First-principles data

crystal  symmetry  functional  ΔH_f [eV atom⁻¹]
SrMg₁₄ZnO₁₆  P4/mmm  HSE06  -2.62